Computed values

rev-vdW-DF2//r²SCAN+rVV10 predicts that the reaction O-AlMe(OiPr)* + O → O-AlMe(OCMe2)* + OH (hydrogen abstraction by a radical; following O-H* + AlMe2(OiPr) → O-AlMe(OiPr)* + CH4; the grafted Al is bonded to one O and one OH of the surface) on hydroxylated α-Al2O3(0001) (15.3 bridging OH nm⁻²) (in-plane supercell area of 1.37 nm²) (remark: not checked against measurements; other bonds change too) has a reaction energy (from the separated reactants to the separated products) of -0.63 eV. G₀W₀@r²SCAN + r²SCAN relaxation energies predicts that a Se atom occupying an O lattice site in alpha-Ga2O3 (remark: an unsure finite-size correction; the host's gap may be too narrow; not converged with the cell's size; not checked against measurements) has a transition level above valence band (+6/+5) of 0.87 eV, a transition level above valence band (+5/+4) of 1.41 eV and a transition level above valence band (+4/0) of 2.21 eV. r²SCAN on HSE06 geometries predicts that the complex formed by a B atom occupying a Si lattice site and a Mg atom occupying a Si lattice site in 4H-SiC (4H polytype, charge 0, spin 3/2, on the quasi-cubic site of Si and the quasi-cubic site of Si, about C1 symmetry, nucleus: Mg with 4 C at 2.12 to 2.16 Å, part of the defect, 2.12 Å from the atom with the most spin) (remark: the ground state is unsure; the isotropic part lacks core polarization) has an isotropic ²⁵Mg hyperfine coupling a of 3.36 MHz and an axial ²⁵Mg hyperfine coupling b (A∥ = a + 2b) of -0.46 MHz. HSE06+D3(BJ)//r²SCAN+rVV10 gives a 6-atom Sb nanocluster on the (101) face of α-cristobalite SiO2 carrying 2.4 Me3SiO groups/nm² and 2.4 OH groups/nm² (prior to any reaction with the substrate) (remark: the same calculation in r2SCAN+rVV10 missed its lab check; may include a change of the surface itself; the flat form isn't level) an energy of the heaped or upright form less the flat-lying form of -2.44 eV. r²SCAN+rVV10 gives the band of the rock of CH2 bonded to C and Ru (mixed with the skeletal bend at CH bonded to two C, Pt and Ru; Ru-C stretch of CH bonded to two C, Pt and Ru; the lower in wavenumber of 2 such; one mode per cell) at the reacting site after the step Pt(MeCp)Me3 → C9H15Pt* + H* (Pt(MeCp)Me3 dissociates at a C-H bond of the ring's methyl) on bare Ru(0001) (1.0 nm² cell) (remark: the product may have lower forms) a share of the named motion in the band of 31 %. r²SCAN + transition-state theory predicts that an interstitial O2 molecule in amorphous InGaZnO4 (mean over sites beside voids) (remark: a learned potential made the glass; not checked against measurements; it may sooner change its charge at most sites; a lower hop is often missed; one hop doesn't show how mobile it is) has a log10 of the lowest-barrier hop's rate per second (charge 0, O2 moves to another place, at 100 °C) of -13.9, a log10 of the lowest-barrier hop's rate per second (charge 0, O2 moves to another place, at 250 °C) of -6.5 and a log10 of the lowest-barrier hop's rate per second (charge 0, O2 moves to another place, at 400 °C) of -2.3. LAK on r²SCAN geometries gives an O atom (bonded to 3 Ga at 1.85 to 1.99 Å) in amorphous In-Ga oxide (In:Ga = 1:5) (defect-free, quenched sample 7) (remark: such values missed their lab check; a learned potential made the glass) a quadrupole coupling C_Q of ¹⁷O of 6.22 MHz. RPBE//rev-vdW-DF2 predicts that the reaction Rh(acac)(cod)* → Rh(acac)* + cod* on Rh(111) precovered with 0.6 acac per nm² (1.57 nm² cell, acac: acetylacetonate, cod: 1,5-cyclooctadiene) (remark: the clean surface's value is doubtful; DFT didn't follow the whole path) has an energy of the transition state less that on the clean surface, both relative to the gas of -0.06 eV. r²SCAN on HSE06 geometries gives the complex formed by a N atom occupying an O lattice site and a Sc atom occupying a Hf lattice site in monoclinic HfO2 (space group P21/c) (charge -1, spin 1/2, on the O site with 4 Hf at a mean 2.20 Å, about C1 symmetry, nucleus: O with 3 Hf at 2.11 to 2.23 Å and 1 Sc at 2.22 Å, 2.75 Å from the atom with the most spin) (remark: this charge is never the stable one; in a test radical the isotropic part was over 25% off the all-electron value) an isotropic ¹⁷O hyperfine coupling a of -10.5 MHz and an axial ¹⁷O hyperfine coupling b (A∥ = a + 2b) of -5.29 MHz. HSE06 predicts that the complex formed by a Ca atom occupying a Ga lattice site and an interstitial F atom in wurtzite GaN (space group P63mc) (charge -1, spin 1/2, about C1 symmetry, nucleus: Ca with 1 F at 2.19 Å and 4 N at 2.22 to 2.40 Å, part of the defect, 2.4 Å from the atom with the most spin) (remark: the isotropic part lacks core polarization) has an isotropic ⁴³Ca hyperfine coupling a of -8.68 MHz and an axial ⁴³Ca hyperfine coupling b (A∥ = a + 2b) of -3.94 MHz. PBEsol on HSE06 geometries predicts that B on N's site next to O on N's site in h-BN (space group P63/mmc) (at the measured lattice, charge 0, spin 1/2, about C1 symmetry, nucleus: B with 3 B at 1.55 to 1.58 Å, part of the defect and with the most spin) has an isotropic ¹¹B hyperfine coupling a of 34.3 MHz, an axial ¹¹B hyperfine coupling b (A∥ = a + 2b) of 21.9 MHz, a quadrupole coupling eQVzz/h of ¹¹B of 4.54 MHz and a net spin on the atom (in its Voronoi cell) of 0.389 electrons. LAK on r²SCAN geometries predicts that an In atom (bonded to 6 O; 3.78 Å from the defect) at an O vacancy holding one H (charge -1; as H on metal; the missing O was bonded to 1 In, 1 Ga and 2 Zn; nearest metals In at 2.0 Å, Zn at 2.0 Å, Zn at 2.1 Å, Ga at 2.2 Å and Zn at 3.4 Å) in amorphous phase of In-Ga-Zn-O with 1:1:2 cation stoichiometry (remark: such values missed their lab check, which had only other elements; a learned potential made the glass; metals trap two of the electrons, and in HSE06 such forms are almost never as stable as charge +1) has a quadrupole coupling C_Q of ¹¹⁵In of -162 MHz.